[DD-r2SCAN] corundum (Al2O3), V_Al-F_O pair, minimum-energy configuration at every charge state (remark: the supercell may bias an open shell's anisotropy; not checked against measurements): P_min (q = 0), lowest principal value of the elastic dipole tensor P_ij (P > 0 for expansion) = 4.2 eV, P_2 (q = 0), elastic dipole tensor eigenvalue with P_1 ≤ P_2 ≤ P_3 (positive for expansion) = 6.6 eV, highest principal component of the elastic dipole tensor, P_max (charge state 0, positive for expansion of the host) = 8.0 eV